Task: estimate the rev-vdW-DF2//r2SCAN+rVV10 result for the etch step (*N)2(*NH)SiF + HF(g) + HF(g) → (*N)2SiF2 + *NH2 + HF(g) (HF breaking the Si-N back bond (to *NH), with a second HF as the proton's relay) on amorphous Si$_3$N$_4$ substrate covered with NH$_2$ at 4.3 per nm² and NH at 4.3 per nm² (Si site with initial bond lengths Si-F 1.61 Å and Si-N 1.70, 1.78, 1.82 Å, breaking the 1.70 Å bond, 1.16 nm² cell) (remark: not checked against measurements; a proton is already shared or passed in the adsorbed state; one patch of a glass that a learned potential made; one site of one small amorphous model; the surface is metastable, as it has a lower form).
Answer: pre-reaction coadsorption energy of the two molecules (negative values indicate binding) -1.74 eV

Task: estimate the rev-vdW-DF2//r2SCAN+rVV10 result for the etch step (*O)Si(CH3)3 + HF(g) + H2O(g) → *OH + H2O(g) + SiF(CH3)3(g) (HF breaking the last Si-O back bond, with H2O as the proton's relay) on α-cristobalite SiO$_2$(101) with 2.4 -OSi(CH3)3 nm⁻² and 2.4 OH nm⁻² (A = 1.63 nm² per surface cell) (remark: not checked against measurements).
Answer: ΔE$_{co}$-ads of the two molecules prior to reaction (negative means binding) -1.39 eV, energy of the separated products relative to the separated reactants -0.51 eV, reaction energy before product desorption, relative to the separated reactants -1.36 eV and combined desorption energy of the two gas-phase products 0.86 eV